DFT results

Compound	System	Method	Remark	Result
Ag at the coincidence boundary between Ru (0001) and 3C-SiC (111) terminated by Si	most open Ru site, solute density 1/0.76 nm⁻², coincidence cell 4:3, twist 30°, ε(SiC) = 1.4%, 1.4%	r2SCAN	not checked against measurements; an idealized interface, with no sites tried inside the SiC	segregation energy from a substitutional site in bulk Ru (negative if bound) -0.89 eV
sulfur at the (11-22)[1-100] symmetric tilt grain boundary in hcp ruthenium	replacing Ru at the most open boundary site, coverage of one solute atom per 0.95 nm²	r2SCAN	this method missed its lab check	segregation energy from a substitutional site in bulk Ru (negative if bound) -0.36 eV
S at the coincidence interface of Ru(0001) with O-terminated α-quartz SiO2(0001)	one solute atom per 0.82 nm², matched at 13:4 surface cells, rotated by 13.9°, SiO2 strained by -0.9% and -0.9%	RPBE	not checked against measurements; an idealized interface, with no sites tried inside the SiO2	segregation energy from a substitutional site in bulk Ru (negative if bound) (most stable site) -2.43 eV